Simulation summary

Formula; Symmetry; System; Method; Remark; Result
hexagonal Al1 C1 Ta2; P63/mmc; vacancy-assisted iridium migration, replacing aluminum, with an aluminum-site vacancy as its partner; r2SCAN; "this method missed its lab check; diffusion in real samples may be far faster"; activation energy of diffusion with equilibrium vacancies, referenced to bulk Al 3.93 eV
amorphous In-Ga-Zn oxide (In:Ga:Zn = 3:1:2); -; "O atom (bonded to 1 In and 2 Ga; 3.57 Å from the defect) at an O vacancy holding two H (charge +2; as one H on metal and a hydroxyl; the missing O was bonded to 1 In and 2 Zn; nearest metals Zn at 1.9 Å, Zn at 2.0 Å, In at 2.1 Å, In at 3.3 Å and Ga at 3.4 Å)"; LAK on r²SCAN geometries; "such values missed their lab check; a learned potential made the glass"; ¹⁷O quadrupolar coupling constant C_Q 3.92 MHz
Ni(Me-amd)2 adsorbed on Al-terminated Ni2Al3(10-11); -; Me-amd: N,N'-dimethylacetamidinate; detailed balance with unit sticking on RPBE//rev-vdW-DF2; "the same calculation in rev-vdW-DF2 missed its lab check on binding energies; some starts fell apart, so it may be short-lived"; "log10(k_d/s⁻¹) for desorption at 200 °C -11.7; log10(k_d/s⁻¹) for desorption at 300 °C -5.8; log10(k_d/s⁻¹) for desorption at 400 °C -1.8"
amorphous In-Ga-Zn oxide (In:Ga:Zn = 10:1:1); -; "Ga atom (with a share of the trapped electrons; neighbours O at 1.89, 1.89 and 1.94 Å; nearest metal In at 2.81 Å; 1.58 Å from the defect) at an O vacancy with one H 2.5 Å away (charge -1; as H on metal; the missing O was bonded to 3 In and 1 Ga; the metals nearest to the vacant site are Ga at 1.6 Å, In at 2.1 Å, In at 2.2 Å, In at 2.4 Å and In at 3.6 Å)"; LAK ΔSCF on r²SCAN geometries; "not checked against measurements; a learned potential made the glass; the structure isn't a minimum in HSE06; metals trap two of the electrons, and in HSE06 such forms are almost never as stable as charge +1; without the cell's charged background, about 0.2 eV higher per unit of positive charge"; Ga 2p core-level shift (CLS) from the mean Ga binding energy in the pristine film -0.43 eV
TS2 of Si–Si bond oxidation by H2O2(aq), Si(SiH3)(OH)2–SiH3 silicon model cluster; -; "4 further explicit waters, etchant at 1 mol/L, multistep oxidation; at this point: Si-O forms, Si-Si breaks, O-O breaks and H transfer"; ωB97M-V/SMD//B3LYP-D4; -; "Si(central)–Si(leaving) Wiberg index 0.70; IAO partial charge of the central Si 1.25 e; IAO charge q(Si) of the leaving atom 0.28 e"
reaction Al(dmap)I* → AlI* + dmap* on Al/Cu-terminated θ-CuAl2(101); -; dmap: 1-dimethylamino-2-propoxide; r²SCAN+rVV10//rev-vdW-DF2; this method puts whole depositions too far uphill; ΔE_rxn (species adsorbed separately) 0.73 eV
cubic carbon; Fd-3m; substitutional tin dopant neighboring a substitutional oxygen dopant, defect charge -1, electron spin 1/2, point symmetry ~C1; HSE06; -; "total carbon spin population 0.91 electrons; total oxygen spin population 0.09 electrons; total tin spin population 0.01 electrons"
a 3-atom Co cluster on bare Si(100), with buckled dimers (p(2×2)); -; unreacted with the surface; r²SCAN+rVV10; "this method missed its lab check; an atom lies within the surface; rests on an intact structure that is metastable against reacting with the surface; the flat form isn't level"; energy difference between heaped or upright and flat-lying structures (former minus latter) 0.24 eV
bare Rh(100) following chlorine adsorption, 13.9 × 10¹⁴ cm⁻² Cl added; -; surface unit cell of 1.15 nm²; r²SCAN+rVV10; "a rebuilt layer, which a real surface needn't reach; its electronic state is in doubt; r2SCAN+rVV10's magnetism here may be an artefact"; broken back-bond count per simulation cell 16
ZrF4 (amorphous); -; reaction Zr* + 4 F* + Si(CH3)3(OCH3)(g) → Zr vacancy + ZrF3(OCH3)(g) + SiF(CH3)3(g) at a top Zr atom (originally bonded to 6 F), surface unit cell of 1.39 nm²; ωB97M-V//r²SCAN+rVV10; "r2SCAN+rVV10 missed its lab check on which materials etch; one site of one small amorphous model"; overall reaction energy per atom removed 2.81 eV
substitutional fluorine impurity (F_O) in amorphous InGaZnO4 prepared by melt quenching at 3 K/ps; -; 3-fold O site, pre-defect bonds to Ga of 1.89/1.89/1.92 Å; DD-PBE0; "a learned potential made the glass; not checked against measurements; one site in one model; one of its charges may have a lower form; includes a lasting rearrangement of the glass"; (+/-) charge transition level below the CBM -0.40 eV
amorphous Ga-Zn oxide (Ga:Zn = 1:2); -; "Zn atom (bonded to 5 O; to 4 O without the defect; 2.69 Å from the defect) at interstitial H (charge -1; as a hydroxyl; nearest metals Ga at 2.3 Å, Zn at 2.4 Å, Zn at 2.6 Å, Zn at 2.7 Å and Zn at 3.0 Å)"; r2SCAN; "such values missed their lab check; a learned potential made the glass; metals trap two of the electrons, and in HSE06 such forms are almost never as stable as charge +1; includes a lasting rearrangement of the glass"; "⁶⁷Zn quadrupolar coupling constant C_Q -13.6 MHz; quadrupolar asymmetry 0.85"
amorphous oxide of In and Zn in the atomic ratio 5:1; -; "In atom (neighbours O at 2.15, 2.15, 2.18, 2.18 and 2.39 Å; H at 1.96 Å; nearest metal Zn at 2.87 Å; 1.96 Å from the defect) at an O vacancy holding one H (charge 0; as H on metal; the missing O was bonded to 4 In; nearest metals In at 1.8 Å, In at 2.4 Å, In at 2.7 Å, In at 2.7 Å and Zn at 3.4 Å)"; r2SCAN; "not checked against measurements; a learned potential made the glass; it may ionize in a larger cell; this method's Ga and In couplings were 30 to 70% too small in two measured radicals; the isotropic part lacks core polarization; this form is never the stable one in HSE06"; "¹¹⁵In hyperfine tensor average (A_xx + A_yy + A_zz)/3 52.3 MHz; principal ¹¹⁵In hyperfine coupling constant of least magnitude 45.7 MHz; second-strongest principal hyperfine coupling to the indium-115 nucleus 46.9 MHz; largest-magnitude principal value of the ¹¹⁵In hyperfine tensor 64.2 MHz"
Zr(NEtMe)4 adsorbed on Ge(100)-(2×1), with one OH and one H on each dimer, and every OH on the same side of the row; -; molecular adsorbate, areal density 0.39 nm⁻²; r²SCAN+rVV10; at best metastable, as a reacted form is lower in r2SCAN+rVV10; "adsorbate net charge from Bader analysis 0.06 e; change in vacuum level on adsorption 0.04 eV"
cubic metallic silver; Fm-3m; free-standing [110] NW (diameter 2.29 nm), temperature 300 K, axial current flow, 69 atoms in the 1D unit cell; r2SCAN; not checked against measurements; "ballistic conductance for a Fermi level shift of -0.2 eV 45.5 G₀; ballistic conductance for a Fermi level shift of -0.1 eV 45.8 G₀; ballistic conductance for a Fermi level shift of +0.1 eV 46.7 G₀; ballistic conductance for a Fermi level shift of +0.2 eV 47.6 G₀"
stibnite Sb2S3; Pnma; interstitial K; DD-RSH-CAM; -; nearest-neighbor K-S distance (charge state +1) 2.87 angstrom
hexagonal niobium diboride; P6/mmm; vacancy-assisted zirconium migration, replacing niobium, with a niobium-site vacancy as its partner; PBEsol on r²SCAN geometries; "not checked against measurements; activation energies built on it missed their lab check"; "migration energy in the (001) plane 6.34 eV; E_m (3D), upper bound 9.70 eV; maximum saddle-point energy of the dopant-moving jumps, with the lowest dopant–vacancy pair as zero 6.34 eV"
InAlP2 (P-4m2) with 3.12% of the P sites occupied by Se (6.8×10²⁰ cm⁻³); -; periodically doped ordered alloy, neutral impurities, r2SCAN cell parameters from before doping, excluding SOC; HSE06 on r²SCAN geometries; this method missed its lab check; theoretical doping-induced band gap change between the host-like band edges -0.023 eV
the aqueous cleavage of the Si-O bond of Si(CH2CH2CF3)(CH3)2-OSiH3 (a cluster model of a silylated oxide or low-k film) by HF with H3O⁺; -; 3 further explicit waters, etchant at 1 mol/L, its parts already together, direct path with no adduct; ωB97M-V/C-PCM//B3LYP-D4; "this method missed its lab check; the change with temperature is unreliable"; log10 k (Eyring, per bond, k in s⁻¹, 80 °C, 1 M preassociated etchant) -1.4
rutile tin(IV) oxide; -; oxygen vacancy neighboring an antimony dopant on a tin site, lowest formation energy configuration for each q; HSE06; "the pair may not be bound; not checked against measurements"; "defect relaxation volume in charge state +3 at E_F = E_VBM 0.9 Å^3; trace of the relaxation volume tensor for q = +3, E_F at the CBM 27.3 Å^3; formation energy shift per percent of tensile biaxial (001) strain, q = +3, at E_F = E_V 21 meV/%; slope of defect formation energy vs. tensile strain, uniaxial stress along [100], charge +3, Fermi level at the valence band edge 4 meV/%"
m-hafnium(IV) oxide; -; copper interstitial neighboring an indium dopant on a hafnium site, charge -1, spin 1/2, about C1 symmetry, nucleus: O with 1 Cu at 1.97 Å, 2 Hf at 2.07 to 2.12 Å and 1 In at 2.20 Å, 1.97 Å from the atom with the most spin; HSE06; this charge is never the stable one; "¹⁷O HFC principal value A_ii (lowest in magnitude) -17.7 MHz; ¹⁷O HFC principal value A_ii (second largest in magnitude) -18.1 MHz; oxygen-17 hyperfine interaction tensor eigenvalue farthest from zero -56.6 MHz; core correction A_1c to the ¹⁷O Fermi-contact hyperfine coupling 10.5 MHz"
(OH + H)/AlN(10-10) at full coverage (one OH atop each surface Al, one H atop each surface N); -; band of the symmetric Mo-O stretch of O bonded to Mo (one mode per cell) at the reacting site after the step O-H* + MoO2Cl2 → O-MoO2Cl* + HCl, 0.9 nm² supercell; PBEsol; the product may have lower forms; ω_harm 990 cm-1
N dangling bond (backed by two Si) near the interface of Si3N4 on GaN(1-100); -; 3.1 Å into the amorphous Si3N4 from interface 1, total charge 0, reaction: N• + H2 → N-H + H; r2SCAN; "one path at one site in one model; only H's modes are counted, with one too many at the saddle; not checked against measurements"; "zero-point vibrational energy (ZPVE) correction to the forward barrier height, with H -0.043 eV; ZPE correction to E_a,fwd with D in place of H -0.031 eV; zero-point contribution to the barrier of the back reaction with hydrogen -0.009 eV; ΔE_ZPE,rev (D) -0.006 eV; zero-point energy correction to the reaction energy, with hydrogen -0.034 eV; ZPE(final state) − ZPE(initial state), D isotope -0.024 eV"
alpha-aluminum(III) oxide; -; molybdenum dopant on an aluminum site, charge 0, spin 3/2, about C3 symmetry, nucleus: Al with 6 O at 1.82 to 1.99 Å, 3.27 Å from the atom with the most spin, mean of 3 alike; HSE06; the sign means little, as η is near 1; "²⁷Al quadrupolar coupling constant -2.96 MHz; η_EFG 0.95"